Calculated properties

We ran optPBE-vdW on tetragonal Ta₃Si₄ [I4/mmm] and found that its atomic volume is 16 Å³ per atom.